Simulation summary

elemental silicon (Fd-3m), Ru_Si at the 30° Shockley partial, Burgers vector 1/6⟨112⟩, line along ⟨110⟩, glide plane (111), core structure: glide set, with its core atoms paired along the line, one defect per 15.4 Å of line; r2SCAN meta-GGA; d_min(Ru–X) in bulk, X = any neighboring atom, charge state 0: 2.31 Å; Löwdin atomic charge on Ru in the bulk (q = 0): 0.07 e; defect-induced volume change upon relaxation in the bulk, charge 0: -2.9 Å3